Computed values

compound & symmetry & method & nearest neighbours (Ag–F) [Å] \\
\hline
AgF & P6₃/mmc, no. 194 & r²SCAN & 2.38 \\